Calculations on Mn3O12Pb5 (space group R3) with r2SCAN+U yield a maximum atomic magnetic moment μ_max of 2.64 μ_B, a saturation magnetisation μ_0M_s of 0.13 T and an energy advantage of parallel spin alignment over the best alternative arrangement of -13 meV per magnetic atom.